Calculations on tetragonal Hf1 O6 Ru1 Sr2 (I4/m, #87) with optB88-vdW yield a net magnetization of 0.20 μ_B/atom.
Calculations on hexagonal Cd1 Se2 Zn1 (P6<sub>3</sub>mc, #186) (biaxial ε<sub>∥</sub> = +1.5%, (0001) plane) with vdW-DF-C09 yield a conduction-band effective mass of 0.08 m_e.